Calculated properties

rutile GeO2 (space group P42/mnm), N migration by the vacancy mechanism, path: the lowest for long-range travel, on O's site, paired with a vacancy of O, charge +1 by PBEsol (remark: not checked against measurements) => migration barrier 2.38 eV
the reactant complex of the gas-phase reaction MoO2Br2 + Si(NH2)(OSiH3)3 → MoO2(NHSi(OSiH3)3)Br + HBr, singlet; second reactant: a molecular model of an amino group on oxide; surface modeled: silicon oxynitride by PBE0-D3(BJ)//ωB97X-D3(BJ) (remark: not checked against measurements) => enthalpy at 298 K relative to the separated reactants -76.9 kJ/mol
the sublimation Re2(CO)10(s) → Re2(CO)10(g), molecular crystal, space group C2/c, 2 formula units per primitive cell by rev-vdW-DF2 (remark: this method missed its lab check on differences between like compounds; probably too high, as the crystal has no thermal expansion or disorder) => sublimation entropy at 298 K and 1 bar 227 J/(mol K)
a-SiO$_{2}$ (4.1 OH/nm²), reaction C2H2N3* + H2 → triazole + H* at a full inhibitor layer of 1,2,4-triazole (bound by triazole + OH* → C2H2N3* + H2O; 3.4 per nm²), 1.45 nm² cell by r²SCAN+rVV10 (remark: one patch of a glass that a learned potential made; the slab has a lower form) => Bader charge of the reacting Si atom at the transition state 3.26 e
gaseous PtBr2(CO)2, name: dibromodicarbonylplatinum by ωB97X-D3(BJ) => Pt-Br distance (center to ligand) 2.415 Å, Pt-C distance (center to ligand) 1.909 Å, Br-Pt-Br angle 92 degrees, smallest Br-Pt-C angle 84 degrees, largest Br-Pt-C angle 177 degrees, C-Pt-C angle 99 degrees
cubic ruthenium metal (space group Fm$\bar{3}$m), substitutional Cu on the Ru site at the (111) intrinsic stacking fault by PBEsol on rescaled r²SCAN geometries (VASP) (remark: not checked against measurements) => segregation energy (on the site nearest the fault plane, negative if bound) 0.308 eV, segregation energy (on the lowest site near the fault, negative if bound) -0.063 eV
gaseous LaMe2, name: dimethyllanthanum by binary-encounter-Bethe (BEB) theory on Hartree-Fock orbitals with an ωB97M-V threshold (remark: not checked against measurements; Hartree-Fock's electronic state may differ from DFT's) => electron-impact ionization rate coefficient (Maxwellian electrons, kT = 2 eV) 3.9e-15 m³/s, electron-impact ionization rate coefficient (Maxwellian electrons, kT = 3 eV) 1.4e-14 m³/s, electron-impact ionization rate coefficient (Maxwellian electrons, kT = 5 eV) 4.5e-14 m³/s, electron-impact ionization rate coefficient (Maxwellian electrons, kT = 10 eV) 1.4e-13 m³/s
underdense amorphous InGaZnO$_{4}$ of density 5.53 g/cm³, 16 non-hydroxyl O atoms (those within 4 Å of the defect) at an O vacancy holding two H (charge +2; as one H on metal and a hydroxyl; the missing O was bonded to 3 In and 1 Ga; nearest metals Ga at 1.9 Å, In at 2.3 Å, In at 2.4 Å, In at 2.6 Å and In at 3.5 Å) by r2SCAN (remark: not checked against measurements; a learned potential made the glass; includes a lasting rearrangement of the glass; without the cell's charged background, about 0.2 eV higher per unit of positive charge) => mean initial-state O 1s binding-energy shift (relative to the same atoms without the defect) 0.15 eV